compound	case	method	remark	minimum recoil kinetic energy needed to escape the surface [eV]	threshold recoil energy divided by the unrelaxed removal energy
aminated monoclinic HfO2(001), with 3.8 bridging NH2 and 3.8 bridging OH per nm², then modified (NH2 replaced by Br: 2.8 per nm²)	recoil ejection of Br from the surface, momentum imparted along the outward normal to Br lying 0.15 Å below the uppermost atom and held to the surface by 2 Br-Hf bonds, 1.06 nm² surface cell at 0 K	r2SCAN molecular dynamics	not checked against measurements; it probably comes clear as an ion, and the cost of making it neutral is counted	5.90	1.20